Formula; Case; Theory; Remark; Soft-mode frequency along the a axis [cm⁻¹]; Polar soft-mode frequency ω_SM along b [cm⁻¹]; Soft-mode frequency along the c axis [cm⁻¹]; Fraction of the a-axis ionic permittivity due to the soft mode; Δε_soft/ε_ion along b; Ratio of the soft-mode dielectric strength to the ionic permittivity along c
TiO2/SnO2 superlattice (rutile phase, (100) stacking); cation planes per layer: 3/1, stress: 0, space group: P2, axes: ideal rutile; PBEsol; "the same calculation in r2SCAN+rVV10 missed its lab check; functionals disagree on whether it's polar; the cell is polar, so this may be a frozen ferroelectric's response; undoped rutile TiO2 comes out much too soft"; 208; 194; 104; 0.46; 0.78; 0.44